Computed values

Compound & Symmetry & System & Functional & Remark & Result \\
\hline
Sr$_{4}$As$_{2}$O & I4/mmm & free carriers (electrons) & HSE06+SOC & - & peak thermoelectric power factor per relaxation time at 900 K for a thermopower magnitude of 100 μV/K or more 12 ×10¹⁰ W/(m K² s) \\
BiSbO$_{3}$ & Pnnm & hole carriers & r2SCAN+SOC & - & (PF/τ)_max (300 K) 25 ×10¹⁰ W/(m K² s); (PF/τ)_max (600 K) 48 ×10¹⁰ W/(m K² s); (PF/τ)_max (900 K) 55 ×10¹⁰ W/(m K² s) \\
P-gold(I) bromide & - & hole carriers & HSE06+SOC & - & (PF/τ)_max (300 K) 26 ×10¹⁰ W/(m K² s); (PF/τ)_max (600 K) 54 ×10¹⁰ W/(m K² s); (PF/τ)_max (900 K) 79 ×10¹⁰ W/(m K² s) \\
Y$_{3}$In$_{3}$ZrSe$_{8}$ & R$\bar{3}$m & free carriers (electrons) & r2SCAN+SOC & The undoped crystal's own electrons and holes change the coefficient by 10 μV/K or more up to 10¹⁸ per cm³ at 300 K, up to 10¹⁹ at 600 K and up to 10²⁰ at 900 K, and the second set's often at heavier doping and lower temperature too. Those values, of which some even have their sign reversed, hang on the gap, and on giving electrons and holes the same relaxation time. r2SCAN usually makes a gap too narrow. HSE06 gives these bands a gap of 0.48 eV & (PF/τ)_max (300 K) 6.6 ×10¹⁰ W/(m K² s); (PF/τ)_max (600 K) 14 ×10¹⁰ W/(m K² s); (PF/τ)_max (900 K) 26 ×10¹⁰ W/(m K² s) \\